Calculated properties

With DFT (r2SCAN), we obtain for a (110)-oriented cubic Co<sub>3</sub>Ir surface [Pm-3m] a surface energy of 2.6 J/m². Calculations on a (30-31)-oriented hexagonal ScAgIn surface [P-62m] with DFT (r2SCAN) yield a work function of 3.9 eV.